Relaxed structures from a DFT study of dicobalt hexacarbonyl tert-butylacetylene adsorbed on amorphous Al2O3 with 7.2 F per nm²

They can include metastable forms and reference structures, such as a clean host or a free molecule. Learned potentials proposed many of the starting structures, and made any amorphous part.

A slab (Al72C12Co2F16H22O112), relaxed in r2SCAN+rVV10 with the first 104 atoms held:
236
Lattice="14.9465 0 0 -0.4733 14.8365 0 0 0 35" pbc="T T F"
H 10.179 3.767 5
H 2.469 11.185 5
H 1.038 0.044 5.199
H 8.275 7.462 5.199
H 3.041 3.541 5.731
H 10.277 10.959 5.731
O 0.355 0.411 5.761
O 10.582 3.503 5.829
O 7.592 7.829 5.761
O 2.872 10.921 5.829
H 12.92 3.476 6.071
H 5.21 10.895 6.071
O 3.419 3.941 6.52
O 10.655 11.36 6.52
H 5.532 0.909 6.611
H 12.769 8.327 6.611
O 12.959 4.206 6.703
H 6.51 6.627 6.696
O 5.249 11.624 6.703
H 13.746 14.045 6.696
O 0.907 3.279 6.923
O 9.609 5.759 6.856
O 8.144 10.697 6.923
O 1.899 13.177 6.856
O 2.869 1.349 7.008
O 5.553 1.782 7.013
O 10.105 8.767 7.008
O 12.79 9.2 7.013
O 9.796 0.95 7.106
Al 0.861 1.464 7.097
Al 9.611 2.621 7.104
O 7.967 3.343 7.13
Al 11.228 4.802 7.081
O 2.086 8.368 7.106
Al 8.097 8.883 7.097
Al 1.901 10.039 7.104
O 0.257 10.761 7.13
Al 3.518 12.22 7.081
O 6.423 5.827 7.281
O 13.659 13.245 7.281
Al 8.091 5.105 7.485
Al 0.382 12.523 7.485
Al 4.02 2.601 7.626
O 11.853 6.381 7.639
Al 11.257 10.019 7.626
O 4.143 13.8 7.639
O 14.057 1.818 7.656
O 6.348 9.236 7.656
Al 2.06 4.405 7.78
Al 10.14 7.227 7.85
Al 9.296 11.824 7.78
Al 2.43 14.646 7.85
Al 14.329 3.701 7.858
Al 6.62 11.12 7.858
O 3.364 5.818 8.201
O 10.601 13.236 8.201
Al 6.812 2.434 8.336
O 10.482 3.667 8.326
Al 14.049 9.853 8.336
O 2.772 11.086 8.326
Al 10.332 0.011 8.432
O 1.192 0.202 8.424
Al 2.622 7.429 8.432
O 8.428 7.62 8.424
O 5.396 3.583 8.509
O 0.506 5.039 8.528
Al 5.085 5.312 8.5
O 12.633 11.001 8.509
O 7.743 12.458 8.528
Al 12.322 12.73 8.5
O 2.82 3.28 8.972
O 10.057 10.698 8.972
Al 12.64 7.015 9.114
Al 4.93 14.433 9.114
O 6.635 0.832 9.174
Al 13.199 1.683 9.16
O 8.344 5.219 9.245
O 13.872 8.251 9.174
Al 5.489 9.102 9.16
O 0.634 12.637 9.245
O 11.574 0.961 9.329
O 3.864 8.38 9.329
O 13.266 3.426 9.36
O 5.556 10.844 9.36
O 3.74 0.205 9.503
O 10.977 7.623 9.503
O 8.234 2.634 9.619
O 0.524 10.053 9.619
Al 7.493 6.851 9.739
O 1.411 7.275 9.674
Al -0.216 14.27 9.739
O 8.648 14.694 9.674
Al 9.451 3.925 9.782
Al 1.741 11.344 9.782
O 5.783 6.028 9.955
O 13.02 13.446 9.955
O 13.334 5.786 10.122
O 5.624 13.205 10.122
Al 0.323 5.853 10.183
Al 7.559 13.271 10.183
O 14.385 0.993 10.252
O 6.675 8.411 10.252
Al 7.978 1.094 10.604
Al 0.268 8.512 10.604
Al 2.635 3.571 10.678
Al 12.522 4.329 10.689
Al 9.869 10.991 10.685
Al 4.823 11.747 10.713
O 10.74 4.411 10.885
O 3.033 11.829 10.888
Al 2.871 0.307 11.037
Al 11.025 0.946 11.044
Al 10.111 7.732 11.042
Al 3.329 8.367 11.045
O 1.092 4.442 11.207
O 8.53 6.925 11.231
O 8.331 11.869 11.219
O 0.817 14.345 11.225
O 9.527 1.722 11.537
O 2.74 2.003 11.465
O 1.826 9.131 11.527
O 9.97 9.424 11.471
O -0.028 7.118 11.649
O 7.211 14.53 11.635
O 12.342 2.013 11.662
O 3.96 4.277 11.657
Al 5.171 5.7 11.685
O 4.638 9.436 11.658
O 11.201 11.692 11.663
Al 12.409 13.109 11.688
Al 13.976 1.244 11.905
Al 6.27 8.668 11.905
O 3.702 6.905 11.984
O 10.938 14.323 11.977
O 11.176 6.805 12.098
O 3.458 14.226 12.1
O 5.38 1.943 12.289
O 6.641 4.779 12.327
O 12.603 9.345 12.305
O 13.887 12.186 12.332
O 12.682 4.546 12.506
O 4.979 11.973 12.534
O 6.187 7.089 12.59
O 13.425 14.5 12.586
Al 10.838 5.007 12.694
Al 3.165 12.429 12.714
Al 0.071 13.665 12.745
Al 7.778 6.255 12.759
Al 3.72 2.819 12.922
F 9.075 4.993 12.915
O 6.684 9.988 12.949
Al 10.948 10.235 12.945
F 1.383 12.426 12.918
O 14.387 2.571 12.954
Al 6.378 3.205 13.042
Al 0.683 3.861 12.954
Al 13.61 10.608 13.048
Al 7.911 11.281 12.977
Al 4.871 0.451 13.171
Al 12.093 7.869 13.208
Al 9.395 2.151 13.288
Al 1.695 9.577 13.266
Al 12.495 2.831 13.375
Al 0.213 7.044 13.387
Al 4.799 10.276 13.367
Al 7.439 14.407 13.366
O 10.746 3.237 13.478
O 3.036 10.653 13.481
O 7.768 2.444 13.613
O 0.047 9.782 13.557
O 2.076 3.126 13.674
Al 3.441 7.185 13.73
O 9.31 10.549 13.693
Al 10.66 14.592 13.722
O 9.479 0.37 13.829
O 0.052 5.285 13.778
O 7.284 12.689 13.825
O 1.789 7.811 13.862
O 13.49 7.167 14.022
O 0.958 14.616 14.029
O 5.783 14.609 13.975
O 3.679 1.357 14.069
F 4.984 3.625 14.055
Al 13.156 5.396 14.112
O 8.678 7.166 14.059
O 10.897 8.769 14.076
F 12.232 11.042 14.062
F 12.133 1.165 14.165
F 4.438 8.584 14.16
O 11.336 5.76 14.36
Al 5.455 12.846 14.356
O 3.602 13.17 14.396
Al 1.978 1.46 14.631
F 3.78 5.874 14.648
F 11.057 13.297 14.632
Al 9.214 8.882 14.676
F 13.028 3.777 14.86
F 5.296 11.131 14.876
Al 2.064 13.668 15.137
Al 9.828 6.277 15.158
F 0.837 2.008 15.714
F 8.008 9.404 15.695
F 1.264 12.388 15.807
H 4.749 1.812 15.915
F 9.18 4.968 15.938
O 6.392 5.179 16
F 2.723 0.213 16.138
F 9.963 7.679 16.138
O 9.223 1.839 16.314
O 5.819 13.293 16.279
C 6.556 4.247 16.635
C 8.246 2.205 16.781
C 5.179 1.927 16.897
C 5.751 14.208 17.013
H 3.737 4.701 17.485
H 2.258 2.643 17.575
Co 6.774 2.792 17.591
C 4.935 2.398 18.121
Co 5.836 0.593 18.176
C 2.515 2.503 18.624
C 3.902 4.576 18.557
H 2.457 1.439 18.846
H 4.846 5.054 18.824
C 4.01 14.62 18.95
C 3.896 3.088 18.952
C 7.407 3.51 19.107
H 3.098 5.088 19.09
H 1.759 3.012 19.227
C 6.974 0.583 19.539
O 3.173 14.031 19.456
O 7.808 4.017 20.046
O 7.715 0.539 20.407
C 4.188 2.951 20.445
H 5.176 3.341 20.696
H 4.141 1.908 20.761
H 3.448 3.511 21.019

A slab (Al72C12Co2F16H22O112), relaxed in r2SCAN+rVV10 with the first 104 atoms held:
236
Lattice="14.9465 0 0 -0.4733 14.8365 0 0 0 35" pbc="T T F"
H 10.179 3.767 5
H 2.469 11.185 5
H 1.038 0.044 5.199
H 8.275 7.462 5.199
H 3.041 3.541 5.731
H 10.277 10.959 5.731
O 0.355 0.411 5.761
O 10.582 3.503 5.829
O 7.592 7.829 5.761
O 2.872 10.921 5.829
H 12.92 3.476 6.071
H 5.21 10.895 6.071
O 3.419 3.941 6.52
O 10.655 11.36 6.52
H 5.532 0.909 6.611
H 12.769 8.327 6.611
O 12.959 4.206 6.703
H 6.51 6.627 6.696
O 5.249 11.624 6.703
H 13.746 14.045 6.696
O 0.907 3.279 6.923
O 9.609 5.759 6.856
O 8.144 10.697 6.923
O 1.899 13.177 6.856
O 2.869 1.349 7.008
O 5.553 1.782 7.013
O 10.105 8.767 7.008
O 12.79 9.2 7.013
O 9.796 0.95 7.106
Al 0.861 1.464 7.097
Al 9.611 2.621 7.104
O 7.967 3.343 7.13
Al 11.228 4.802 7.081
O 2.086 8.368 7.106
Al 8.097 8.883 7.097
Al 1.901 10.039 7.104
O 0.257 10.761 7.13
Al 3.518 12.22 7.081
O 6.423 5.827 7.281
O 13.659 13.245 7.281
Al 8.091 5.105 7.485
Al 0.382 12.523 7.485
Al 4.02 2.601 7.626
O 11.853 6.381 7.639
Al 11.257 10.019 7.626
O 4.143 13.8 7.639
O 14.057 1.818 7.656
O 6.348 9.236 7.656
Al 2.06 4.405 7.78
Al 10.14 7.227 7.85
Al 9.296 11.824 7.78
Al 2.43 14.646 7.85
Al 14.329 3.701 7.858
Al 6.62 11.12 7.858
O 3.364 5.818 8.201
O 10.601 13.236 8.201
Al 6.812 2.434 8.336
O 10.482 3.667 8.326
Al 14.049 9.853 8.336
O 2.772 11.086 8.326
Al 10.332 0.011 8.432
O 1.192 0.202 8.424
Al 2.622 7.429 8.432
O 8.428 7.62 8.424
O 5.396 3.583 8.509
O 0.506 5.039 8.528
Al 5.085 5.312 8.5
O 12.633 11.001 8.509
O 7.743 12.458 8.528
Al 12.322 12.73 8.5
O 2.82 3.28 8.972
O 10.057 10.698 8.972
Al 12.64 7.015 9.114
Al 4.93 14.433 9.114
O 6.635 0.832 9.174
Al 13.199 1.683 9.16
O 8.344 5.219 9.245
O 13.872 8.251 9.174
Al 5.489 9.102 9.16
O 0.634 12.637 9.245
O 11.574 0.961 9.329
O 3.864 8.38 9.329
O 13.266 3.426 9.36
O 5.556 10.844 9.36
O 3.74 0.205 9.503
O 10.977 7.623 9.503
O 8.234 2.634 9.619
O 0.524 10.053 9.619
Al 7.493 6.851 9.739
O 1.411 7.275 9.674
Al -0.216 14.27 9.739
O 8.648 14.694 9.674
Al 9.451 3.925 9.782
Al 1.741 11.344 9.782
O 5.783 6.028 9.955
O 13.02 13.446 9.955
O 13.334 5.786 10.122
O 5.624 13.205 10.122
Al 0.323 5.853 10.183
Al 7.559 13.271 10.183
O 14.385 0.993 10.252
O 6.675 8.411 10.252
Al 7.978 1.094 10.604
Al 0.268 8.512 10.604
Al 2.633 3.574 10.686
Al 12.533 4.327 10.712
Al 9.878 10.99 10.684
Al 4.814 11.748 10.689
O 10.744 4.412 10.885
O 3.031 11.83 10.885
Al 2.877 0.317 11.044
Al 11.036 0.952 11.043
Al 10.112 7.731 11.042
Al 3.322 8.361 11.043
O 1.093 4.452 11.219
O 8.528 6.932 11.224
O 8.332 11.863 11.211
O 0.824 14.346 11.224
O 9.533 1.713 11.528
O 2.737 2.008 11.474
O 1.821 9.138 11.528
O 9.982 9.425 11.472
O -0.017 7.113 11.642
O 12.348 2.022 11.652
O 3.963 4.279 11.663
Al 5.175 5.692 11.689
O 4.635 9.431 11.661
O 11.202 11.697 11.665
Al 12.407 13.119 11.687
O 7.204 14.539 11.651
Al 13.978 1.252 11.903
Al 6.273 8.666 11.905
O 3.697 6.906 11.986
O 10.937 14.327 11.977
O 11.176 6.812 12.099
O 3.467 14.23 12.107
O 5.364 1.937 12.313
O 6.65 4.772 12.334
O 12.63 9.364 12.296
O 13.885 12.2 12.324
O 12.689 4.555 12.534
O 4.969 11.969 12.508
O 6.186 7.085 12.586
O 13.422 14.508 12.584
Al 10.869 5.013 12.706
Al 7.784 6.255 12.748
Al 3.131 12.429 12.693
Al 0.067 13.68 12.746
O 14.394 2.569 12.949
Al 3.713 2.824 12.948
F 9.089 5.006 12.905
Al 10.96 10.243 12.946
F 1.369 12.421 12.904
Al 0.671 3.865 12.976
O 6.676 9.997 12.95
Al 13.618 10.631 13.049
Al 7.927 11.279 12.964
Al 6.375 3.197 13.055
Al 4.855 0.461 13.215
Al 12.108 7.877 13.18
Al 9.401 2.155 13.267
Al 1.689 9.576 13.263
Al 12.502 2.854 13.363
Al 0.201 6.988 13.374
Al 4.792 10.253 13.371
Al 7.443 14.458 13.389
O 10.742 3.233 13.474
O 3.038 10.651 13.478
O 7.754 2.364 13.563
O 0.068 9.869 13.617
O 2.073 3.137 13.69
Al 3.426 7.183 13.728
O 9.318 10.55 13.69
Al 10.676 14.602 13.724
O 0.047 5.27 13.835
O 7.28 12.703 13.781
O 9.496 0.388 13.861
O 1.769 7.807 13.851
O 8.671 7.198 14.03
O 13.491 7.183 13.982
O 0.962 14.616 14.03
O 5.771 14.582 14.027
O 3.666 1.363 14.093
F 4.994 3.64 14.065
O 10.923 8.778 14.075
F 12.242 11.049 14.069
Al 5.437 12.813 14.122
F 12.144 1.167 14.152
F 4.434 8.587 14.164
Al 13.146 5.417 14.342
O 11.3 5.741 14.385
O 3.606 13.16 14.371
F 11.061 13.293 14.621
Al 1.979 1.471 14.669
F 3.81 5.897 14.661
Al 9.239 8.88 14.672
F 13.004 3.702 14.868
F 5.311 11.192 14.864
Al 9.765 6.241 15.131
Al 2.075 13.677 15.128
F 0.816 2.006 15.729
H 0.196 9.375 15.737
F 8.055 9.407 15.715
F 8.959 4.96 15.794
F 1.266 12.379 15.771
F 2.714 0.206 16.143
F 9.965 7.62 16.131
H 1.453 6.294 16.223
O 13.383 5.831 16.294
H 3.031 8.428 16.402
C 0.188 9.106 16.783
C 13.518 6.803 16.938
O 11.454 9.89 17.08
H 2.552 5.504 17.345
C 1.665 6.136 17.282
C 3.192 8.114 17.436
C 12.322 9.223 17.391
H 4.018 7.401 17.458
O 13.497 12.39 17.478
H 0.831 5.596 17.731
Co 13.745 8.221 17.846
C 0.775 8.396 17.756
C 14.126 11.527 17.87
C 1.923 7.463 18.011
H 3.486 8.992 18.009
O 2.735 11.574 18.21
C 1.748 11.004 18.269
Co 0.223 10.157 18.398
C 2.11 7.197 19.503
C 13.459 7.667 19.521
H 2.943 6.509 19.657
H 1.214 6.748 19.936
H 2.326 8.122 20.04
C 0.151 10.052 20.178
O 13.273 7.282 20.579
O 0.112 9.976 21.316
